Simulation summary

In1 N2 Tl1 [P3m1], neutral native N interstitial (N_i), 32-site supercell by PBEsol => largest shift of a host atom 0.537 Å